Simulation summary

DFT-LDA predicts that tetragonal Cd2 Se2 Te1 Zn1 (space group I$\bar{4}$m2) has a cell volume per atom of 27 Å^3/atom.
DFT-LDA predicts that hexagonal Ga1 N1 Ti2 (space group P6$_{3}$/mmc) (+1.5% uniaxial strain parallel to [0001]) has a DOS within ~0.2 eV of E$_{F}$ of 0.416 states/eV per atom.
GGA-PBEsol gives rhombohedral Cu1 O3 Pr1 (space group R$\bar{3}$c) a total magnetic moment per atom of 0.3 Bohr magnetons per atom.
r²SCAN predicts that trigonal C5 Ge1 Si10 (space group P3m1) (under 8 GPa pressure) has a crystallographic density D$_{x}$ of 3.562 g/cm^3, a nearest-neighbor distance averaged over all atoms of 2.008 angstrom, a minimum distance from Ge to its nearest neighbors of 1.861 angstrom, a longest Ge bond length in the first coordination shell of 1.861 angstrom and a change in cell volume of -17.14 %.
GGA-PBEsol predicts that rhombohedral Al1 Cu3 Ti1 (space group R3m) (ordered R3m structure with 50% unlike-atom pairs) (remark: doubtful: a label or description may not fit the structure that was computed) has an E − E(R3m order, 57% unlike pairs) of 4.516 meV atom⁻¹.
GGA-PBEsol gives monoclinic Bi1 Sb1 Se3 (space group P2$_{1}$/m) a calculated band gap of 0.3 eV.
GGA-PBEsol gives vacancy-ordered double perovskite cesium hexabromotellurate (remark: without LO-TO splitting) a top zone-centre optical mode of 193 1/cm.
r²SCAN gives tetragonal Au2 Cr1 Ni1 (space group I$\bar{4}$m2) (-2.4% uniaxial strain parallel to [110]) a total magnetic moment per atom of 0.0 Bohr magnetons per atom.
r²SCAN gives tetragonal Au6 Sb1 Ta1 (space group P4/mmm) (remark: without LO-TO splitting) a top zone-centre optical mode of 137 1/cm.
PET-OMat-S (machine-learned potential) predicts that SnSb2Se2Te2 (space group I-4m2) has a lowest Γ-point phonon frequency excluding acoustic modes (imaginary reported as negative) of -126.0 1/cm.
SevenNet-0 (machine-learned potential) gives monoclinic Cd1 O2 Sn1 (space group P2$_{1}$/m) a cell volume per atom of 17 Å^3/atom.
r²SCAN gives GeSe2 (space group Fdd2) (+3.6% shear strain between [100] and [010]) an elastic strain energy of 1.670 meV atom⁻¹ and a shear stress component of 0.479 GPa.
r2SCAN+rVV10 gives tetragonal strontium molybdate (SrMoO$_{4}$) (space group I4$_{1}$/amd) an electron effective mass of 1.18 m₀.
GGA-PBEsol predicts that Ge7Si (space group Cm) (+1.5% uniaxial strain along [100]) has a cell volume per atom of 23 Å^3/atom.
r2SCAN+D3(BJ) predicts that trigonal ordered TaMoS$_{3.5}$Te$_{0.5}$ (space group P3m1) (-1% uniaxial strain parallel to [1$\bar{1}$00]) has a cell volume per atom of 19 Å^3/atom.
HSE gives rhombohedral boron nitride ([1$\bar{1}$00]–[11$\bar{2}$0] shear strain: +3%) an electron effective mass of 0.48 m₀.
optPBE-vdW gives orthorhombic N1 Si3 (space group Cmmm) (under 4.5 GPa pressure) a cell volume per atom of 23 Å^3/atom.
rVV10 gives triclinic C$_{9}$H$_{8}$BrNTe (space group P$\bar{1}$) a crystallographic density D$_{x}$ of 2.310 g/cm^3, a nearest-neighbor distance averaged over all atoms of 1.239 angstrom, a lattice parameter a of 8.047 angstrom, a b lattice parameter of 8.160 angstrom, a unit-cell edge length c of 8.582 angstrom and a mean radius of the first coordination shell around the tellurium site of 2.047 angstrom.
GGA-PBEsol gives monoclinic Ag6 Cu3 In2 (space group C2/m) (in the unit cell of Au$_{3}$Ag$_{6}$In$_{2}$) a calculated band gap of 0.0 eV.
OFR2 predicts that La2NiCu (space group Amm2) has a DOS within ~0.2 eV of E$_{F}$ of 0.993 states/eV per atom and a mean Fermi velocity ⟨v$_{F}$⟩ of 3.099 10⁵ m/s.
WC predicts that trigonal Co2 Pt1 (space group P$\bar{3}$m1) (biaxially strained by +2% in the (0001) plane) has a total magnetic moment per atom of 1.3 Bohr magnetons per atom.
rev-vdW-DF2 predicts that rhombohedral In1 Sb1 Se1 Te2 (space group R$\bar{3}$m) (ordered R$\bar{3}$m structure with 0% unlike-atom pairs) has an E − E(R$\bar{3}$m order, 33% unlike pairs) of 1.469 meV atom⁻¹.
r²SCAN predicts that trigonal La3 Lu2 O9 Y1 (space group P3m1) (biaxially strained by -1% in the (10$\bar{1}$0) plane) has an electron effective mass of 2.02 m₀.
rev-vdW-DF2 gives monoclinic O4 S1 Te1 (space group C2/c) (under 2 GPa pressure) an orientationally averaged effective hole mass (harmonic average) of 2.797 m₀.